DFT results

stannite Cu2ZnGeTe4, uniaxial [100] strain of +1.5% by PBEsol -> strain energy Es 0.846 meV/atom, uniaxial stress (tension positive) 0.688 GPa